DFT results

Q: What does r2SCAN give for LiYTiO4 (Pnma)?
A: The magnetic moment is 0.00 μB/atom.